[r²SCAN shifted to the HSE06 gap] monoclinic Li3Pb2PaS6 [C2/m, no. 12]: calculated onset–gap separation (E_onset − E_gap) = 0.70 eV, direct optical absorption onset E_onset at 10 μm⁻¹ = 3.54 eV, α_direct at λ = 589 nm = 0.00 per μm, photovoltaic efficiency limit of a 0.5 μm film from direct optical transitions = 4.0 %
[r²SCAN] monoclinic Sc2Mn2C3 [C2/m, no. 12]: shortest Mn–C distance = 1.86 angstrom, shortest Sc–C distance = 2.24 angstrom
[r²SCAN+rVV10] monoclinic Ag2InCl5 [Cm, no. 8]: average volume per atom = 26 Å^3/atom
[r²SCAN] Sc5Ge2As [I4/mcm]: E_form = -0.9 eV per atom
[r²SCAN with spin–orbit coupling] trigonal NaLi2YAs2 [P-3m1, no. 164]: SOC-induced split-off energy of the valence band = 0.30 eV, magnitude of the valence-band spin splitting = 0.00 meV, spin-splitting parameter α of the valence band = 0.00 eV Å, conduction-electron spin splitting = 0.00 meV, CB spin-splitting coefficient α = 0.00 eV Å
[r²SCAN] Rb2CaTa2O7 [I4/mmm]: effective hole mass parallel to the ab plane = 2.3 m_0
[r²SCAN] orthorhombic Sc6Rh5Zn [Immm, no. 71]: L* = 71, CIELAB a* = 8, colour coordinate b* = 15, CIELAB chroma C* = 17
[r²SCAN] tetragonal Ba2InAl4Ge3 [P-4m2, no. 115]: shortest Al–Ge distance = 2.63 angstrom, shortest In–Al distance = 2.75 angstrom, shortest Ba–In distance = 3.52 angstrom
[r²SCAN] BaIn2 [Imma]: absolute value of eQV_zz/h at the indium nucleus = 36.0 MHz, highest zero-field quadrupole resonance frequency of the In nuclei = 5.86 MHz
[r²SCAN] Y2Zn3 [Cmcm]: shortest Zn–Zn bond length = 2.51 angstrom, shortest Y–Zn distance = 3.02 angstrom
[r²SCAN] tetragonal MgAl8 [I4/mmm, no. 139]: bulk modulus B = 83 GPa
[r²SCAN] tetragonal Ca2Ni3GaSi4 [P-4m2, no. 115]: bulk modulus B = 113 GPa
[r²SCAN] orthorhombic TiVSb [Pmmn, no. 59]: real permittivity ε′ at 633 nm = 3.8, dielectric loss factor ε″ at 633 nm wavelength = 23
[r²SCAN] tetragonal Hf3Cu4Si6 [I4/mmm, no. 139]: worst-axis ρ_0λ = 45.5 ×10⁻¹⁶ Ω m²
[r²SCAN+U] AgMnIrCl6 [P-31c]: electron effective mass in the ab plane = 3.8 m_0, electron effective mass along [001] = 1.2 m_0
[r²SCAN+U] monoclinic La2NiPdO6 [C2/m, no. 12]: magnetic moment per atom = 0.0 μ_B/atom